Compound & Space group & System & Theory & Remark & Result \\
\hline
β-Si3N4(0001) with 6.0 NH2 and 6.0 NH per nm² & - & band of the N-H stretch of hydrogen-bonded NH bonded to two Si (one mode per cell) at the reacting site after the step N-H* + B2H6 → N-B2H5* + H2, 1.5 nm² cell & GGA-PBEsol & not checked against measurements; the product may have lower forms; rough, from few k-points & IR intensity per cell summed over both in-plane directions 430 km/mol \\
polar o-ZrO2 co-doped on the cation sublattice with Zn (3.12%) and Mo (3.12%) & - & stress-free, one quasi-random Zr30ZnMoO64 cell, uniform polarization reversal with oxygen crossing the cation planes, through Pbcm & r2SCAN+rVV10 & - & mean anion displacement relative to the cations 0.713 Å; Z* of an anion averaged over its travel -2.02 e \\
α-cristobalite SiO2(101) with 4.9 NH2 per nm² & - & N atom (in C6H18N3Sn; bonded to 2 C and Sn; one of 3 alike) of the adsorbed product of the step N-H* + Sn(NMe2)4 → N-Sn(NMe2)3* + HNMe2, coverage 0.61 per nm² & PBEsol ΔSCF on r2SCAN+rVV10 geometries & its lab check passed, but had no case like this; one of several forms of this termination; the surface is metastable, as it has a lower form; the product may have lower forms & N 1s binding energy (referenced to the vacuum level of the adsorbate-free surface, calibrated to one measured line) 402.64 eV \\
conversion of surface-bound CH3CH(CH3)OH to surface-bound CH3C(CH3)OH and one H adatom on Rh(111) with acac preadsorbed at an areal density of 1.9 nm⁻² & - & 1.57 nm² cell, acac: acetylacetonate & harmonic transition-state theory on optB88-vdW//rev-vdW-DF2 & the same calculation in rev-vdW-DF2 missed its lab check on clean surfaces' barriers; the barrier may be too high, as the path starts above the reactants' lowest state; may be too fast, as any rise to the separated fragments isn't counted & log10 of the forward rate coefficient in s⁻¹ at 200 °C 0.6; log10 of the forward rate coefficient in s⁻¹ at 300 °C 2.8; log10 of the forward rate coefficient in s⁻¹ at 400 °C 4.3 \\
amorphous Ga-Zn oxide (Ga:Zn = 2:1) & - & O atom (bonded to 1 Ga and 2 Zn at 1.86 to 2.00 Å), defect-free, quenched sample 7 & LAK on r2SCAN geometries & such values missed their lab check; a learned potential made the glass & ¹⁷O C_Q -3.25 MHz \\
near-interface N_O in an a-HfO2/a-In2O3 stack & - & 5.5 Å into the amorphous In2O3 from interface 1 & TASK & one site in one model; a metastable level in HSE06; the glass itself may hold the carrier; includes a wider rearrangement of the stack; an unsure charge correction; the same calculation in HSE06 missed its lab check & (+7/+6) charge transition level above the VBM of amorphous In2O3 1.61 eV \\
bare Ag(111) surface & - & ordered monolayer of the sulfonic acid C6H6O3S (R-SO3H → RSO3* + ½ H2, R = phenyl), 3.47 molecules per nm², 1 per cell & optB88-vdW on rev-vdW-DF2 geometries & this kind of calculation missed its lab check; such changes were mostly too negative; noisy by about 0.05 eV & ΔΦ -1.10 eV \\
gaseous MoO2H(iPr-amd) & - & name: (N,N'-diisopropylacetamidinato)hydridodioxomolybdenum & binary-encounter-Bethe (BEB) theory on Hartree-Fock orbitals with an ωB97M-V threshold & not checked against measurements & peak electron-impact total ionization cross section (TICS) 29.3 Å²; energy of the electron-impact ionisation cross-section maximum 82 eV \\
reaction [NbO(C6H5O2)(OH)2(H2O)] + C6H6O2 ⇌ [Nb(C6H4O2)(C6H5O2)(OH)2(H2O)] + H2O in aqueous solution & - & ligand, in any protonation state: catecholate & r2SCAN-D4/SMD//B3LYP-D4 with no outer waters & not checked against measurements, and ωB97M-V/SMD's mean absolute error on binding constants is 9.3 log units & base-10 logarithm of the equilibrium constant at 25 °C 3.6 \\
wurtzite CdS & - & Ir_Cd center & r2SCAN+rVV10 & the spin is unsure & μ_Ir in the PAW sphere at defect charge state q = 0 1.78 Bohr magnetons \\
bare rutile GeO2(110) & - & ordered monolayer of the sulfonic acid C8H18O3S (R-SO3H → RSO3* + H*, R = octyl, H* on a surface anion), 2.8 molecules per nm², 1 per cell & r2SCAN+rVV10 on rev-vdW-DF2 geometries & not checked against measurements; sensitive to the slab's thickness & reaction energy per molecule relative to the uncoated surface and gas-phase molecules (negative = favorable) -3.30 eV \\
the reaction NiCp2* → Ni(cyclo[CCHCHCHCH])(Cp)* + H* on Ni/Si-terminated NiSi(111) precovered with 2.6 N(CH3)2 per nm² & - & 1.54 nm² cell & harmonic transition-state theory on r2SCAN+rVV10//rev-vdW-DF2 & the same calculation in rev-vdW-DF2 missed its lab check on clean surfaces' barriers; may be too fast, as any rise to the separated fragments isn't counted & log10 of the forward rate coefficient in s⁻¹ at 200 °C 9.3; log10 of the forward rate coefficient in s⁻¹ at 300 °C 10.1; log10 of the forward rate coefficient in s⁻¹ at 400 °C 10.7 \\
GaF3(01-12) surface at its five-coordinated site & - & ligand transfer F* + SiHCl(CH3)2 → H* + SiFCl(CH3)2, which hands H to a top Ga atom (originally bonded to 5 F), 2.01 nm² cell & RPBE//r2SCAN+rVV10 & not checked against measurements & E_ads of the reactant prior to reaction (more negative = stronger binding) -0.12 eV; ΔEr from isolated reactants to desorbed products -0.38 eV; energy of reaction from the isolated reactants to the adsorbed products, without desorption 0.51 eV; desorption energy of the product molecule -0.88 eV \\
C2SiTi3 & P63/mmc & O_i diffusion, at rest O takes a site of C and pushes that atom out, at the highest saddle for diffusion within the (001) plane, O next to 1 Si and 1 Ti, host Si displaced off the lattice sites & r²SCAN & - & Bader charge on O -1.50 e; O Bader volume 12.3 Å³ \\
BiSbTe3 & P2/m & Cr_i center, an ordered alloy & r2SCAN+rVV10 with HSE06 band edges & an unsure finite-size correction; a lower state may be missing; spin-orbit coupling matters here, and is left out; less sure for a partly filled d or f shell; a charge may not be stable; this method missed its lab check & transition level ε(+2/+1) measured from the VBM 0.24 eV; transition level ε(+2/+1) measured down from the CBM 0.37 eV \\
theta-Al2O3 & - & (Hf_Al–Mg_Al) defect complex, in its lowest form at each charge & HSEsol & the supercell may bias an open shell's anisotropy; not checked against measurements & ∂E^f/∂ε_biax, (001) plane, tensile ε > 0, q = -1, EF = VBM -391 meV/%; ∂E_form/∂ε for [100] uniaxial loading with free lateral relaxation, tensile strain positive, charge -1, Fermi energy at the VBM -94 meV/% \\